Calculated properties

[r2SCAN] Bi2Sn3Se6 in R-3m: formation energy from the elements = -0.42 eV atom⁻¹
[r2SCAN] Ga2SiO4 in P6_3, no spin: formation energy from the elements = -2.10 eV atom⁻¹
[r2SCAN] MoB in P-6m2: formation energy from the elements = 0.09 eV atom⁻¹; vs observed: MoB (phase not stated): formation enthalpy = -21 kcal/mol (298 K)
[HSE06+D3] Sn4S5 in I4/m: formation energy from the elements = -0.40 eV atom⁻¹
[r2SCAN+rVV10] Mg2SnSe4 in I-4: formation energy from the elements = -0.97 eV atom⁻¹
[r2SCANh] Bi17In6SbO36 in P1: formation energy from the elements = -1.33 eV atom⁻¹
[r2SCAN] Ga3O3N in Imm2: formation energy from the elements = -1.57 eV atom⁻¹
[r2SCAN] FePd2Pt2 in C2/m: formation energy from the elements = -0.17 eV atom⁻¹
[r2SCAN] Zn3AuGaS5 in P1: formation energy from the elements = -0.76 eV atom⁻¹
[r2SCAN] LuGa7(BF4)8 in I-42m: formation energy from the elements = -2.64 eV atom⁻¹
[r2SCAN] HfZr2N in C2221: formation energy from the elements = -1.04 eV atom⁻¹
[r2SCAN] TiMoGaC in P-3m1: formation energy from the elements = -0.52 eV atom⁻¹
[r2SCAN] barium pyroarsenate (Ba2As2O7) in P-1: formation energy from the elements = -2.28 eV atom⁻¹
[revTPSS] η-carbide W3Fe3C: formation energy from the elements = -0.06 eV atom⁻¹
[r2SCAN+rVV10] TiTaSe in P4/nmm: formation energy from the elements = -0.54 eV atom⁻¹
[r2SCAN+rVV10] CsHg2Pb4 in Cmmm: formation energy from the elements = -0.13 eV atom⁻¹